GaAl4P5 in Imm2 was studied in LDA, where its hole effective mass (harmonic mean over directions) equals 0.317 m₀, its G_VRH equals 48.45 GPa, its Hill Young's modulus E_H equals 123.2 GPa, its Poisson's ratio (Hill) equals 0.271 and its empirically predicted hardness H_V equals 7.316 GPa.